Calculated properties

Compound, Space group, lab value, Functional, Remark, Formation energy [eV per atom]
Mg5Ag4Zn, P4/mmm, -, r2SCAN meta-GGA, -, -0.18
Ru4Sb3AsS4, No. 1, -, PET-OMAD-S (machine-learned potential), -, -0.48
PbGeSn4S4TeSe, Cm, -, DFT (PBEsol), -, -0.36
Ru2PtAl3, No. 65, -, HSE06 hybrid DFT, doubtful: it includes the strain energy of another functional's geometry, -1.10
Zr6N5, No. 12, -, r2SCAN+SOC, doubtful: it includes the strain energy of another functional's geometry, -1.80
ordered Ta0.75Nb0.25Co2, No. 44, -, MACE-MPA-0 (machine-learned potential), -, -0.21
CdHg3Zn6S10, Pm, -, SevenNet-l3i5 (machine-learned potential), -, -0.56
Ba3Al2GeSi, No. 15, -, DFT (PBEsol), -, -0.44
CaSn2Ge2O9, No. 5, -, MACE-MPA-0 (machine-learned potential), -, -1.93
Sr6PtBi2, P-62m, -, HSE06 hybrid DFT, doubtful: it includes the strain energy of another functional's geometry, -0.76
DyY2PdIn5, No. 38, -, DFT (PBEsol), -, -0.65
Ti2RhNiSb2, No. 160, -, HSE06 hybrid DFT, doubtful: it includes the strain energy of another functional's geometry, -0.81
ordered K2.5Li0.5Sb0.5As0.5, No. 160, -, BEEF-vdW, -, -0.41
Ba3Al2SnO9, P-3m1, -, r2SCAN meta-GGA, -, -2.68
Rb2PbCd2Se4, C2/m, -, HSE06 hybrid DFT, -, -0.92
ordered PtS1.5Te0.25Se0.25, No. 8, -, SevenNet-0 (machine-learned potential), doubtful: it includes the strain energy of another functional's geometry, -0.33
Cd2Zn4S5Te, P3, -, HSE06 hybrid DFT, -, -0.81
Pt3Se4Te2, No. 8, -, vdW-DF3-opt2, doubtful: it includes the strain energy of another functional's geometry, -0.34
Ca3Mg2Ga4, No. 12, -, MACE-MPA-0 (machine-learned potential), -, -0.38
Y6CoSb2, No. 189, -, PET-OMat-S (machine-learned potential), -, -0.61
RuAl2, No. 70, -, optB88-vdW, doubtful: it includes the strain energy of another functional's geometry, -0.69
BaAg4As2, No. 136, -, OFR2, doubtful: it includes the strain energy of another functional's geometry, -0.38
La2AlGaO6, P21/c, -, mBEEF, doubtful: it includes the strain energy of another functional's geometry, -3.28
Hf3Cu4Si2, P-62m, -, r2SCAN+SOC, doubtful: it includes the strain energy of another functional's geometry, -0.53
Ag3AsO4, P-43n, "formation enthalpy = -634 kJ/mol (cubic, 298 K)", DFT-LDA, doubtful: it includes the strain energy of another functional's geometry, -0.70
MgCd3Zn2S6, P31m, -, vdW-DF-cx, doubtful: it includes the strain energy of another functional's geometry, -0.87
SrHfB2C2, No. 164, -, r2SCAN meta-GGA, -, -0.20
La2Ir2RhHg, No. 12, -, OFR2, doubtful: it includes the strain energy of another functional's geometry, -0.55
Pd2PtF9, No. 150, -, PET-MAD-S 1.6 (machine-learned potential), -, -1.37
Ba2Ta15O32, R-3, -, DFT (PBEsol), -, -2.82
LaRhCoAs2, No. 129, -, DFT (PBEsol), -, -0.95
HfZrNbS6, No. 149, -, r2SCAN meta-GGA, doubtful: it includes the strain energy of another functional's geometry, -1.56